We ran r2SCAN meta-GGA on a Ga atom (bonded to 4 O and 1 H; to 5 O without the defect; 1.78 Å from the defect) at an O vacancy holding two H (charge +2; as one H on metal and a hydroxyl; the missing O was bonded to 3 Ga; nearest metals Ga at 1.8 Å, Ga at 1.8 Å, Ga at 2.6 Å, Ga at 3.1 Å and Ga at 3.5 Å) in Ga2O3 in the amorphous state (remark: not checked against measurements; a learned potential made the glass; without the cell's charged background, about 0.2 eV higher per unit of positive charge; with the core hole its sign may differ) and found that its initial-state ΔBE(Ga 1s) vs. the Ga mean in the defect-free film is 0.75 eV and its Ga 1s BE shift (initial state only, same atom, defective minus pristine) is 0.78 eV.

When a Ga atom (bonded to 4 O; 3.96 Å from the defect) at an O vacancy holding two H (charge 0; as two H on metals; the missing O was bonded to 1 In and 3 Zn; nearest metals Zn at 1.9 Å, In at 2.0 Å, Zn at 2.1 Å, Zn at 2.9 Å and Zn at 3.1 Å) in a-InGaZnO4 at a low density of 4.75 g/cm³ is calculated with r2SCAN meta-GGA (remark: not checked against measurements; a learned potential made the glass; with the core hole its sign may differ), the initial-state ΔBE(Ga 1s) vs. the Ga mean in the defect-free film is -0.06 eV and the Ga 1s BE shift (initial state only, same atom, defective minus pristine) is -0.02 eV.

We ran r2SCAN meta-GGA on a Ga atom (bonded to 4 O; 3.95 Å from the defect) at an O vacancy holding one H (charge -1; as H on metal; the missing O was bonded to 1 In, 1 Ga and 1 Zn; nearest metals Zn at 1.8 Å, In at 2.3 Å, Ga at 2.8 Å, Zn at 3.2 Å and Ga at 3.5 Å) in amorphous In-Ga-Zn-O (In:Ga:Zn = 1:3:2) (remark: not checked against measurements; a learned potential made the glass; metals trap two of the electrons, and in HSE06 such forms are almost never as stable as charge +1; includes a lasting rearrangement of the glass; without the cell's charged background, about 0.2 eV higher per unit of positive charge; with the core hole its sign may differ) and found that its initial-state ΔBE(Ga 1s) vs. the Ga mean in the defect-free film is 0.40 eV and its Ga 1s BE shift (initial state only, same atom, defective minus pristine) is 0.17 eV.

We ran r2SCAN meta-GGA on a Ga atom (bonded to 5 O; 3.32 Å from the defect) at an O vacancy (charge 0; the missing O was bonded to 3 In and 1 Ga; nearest metals Ga at 1.8 Å, In at 1.8 Å, In at 2.2 Å, In at 2.5 Å and Ga at 3.3 Å) in a-In-Ga-O (cation ratio In:Ga = 1:1) (remark: not checked against measurements; a learned potential made the glass; with the core hole its sign may differ) and found that its initial-state ΔBE(Ga 1s) vs. the Ga mean in the defect-free film is 0.37 eV and its Ga 1s BE shift (initial state only, same atom, defective minus pristine) is 0.14 eV.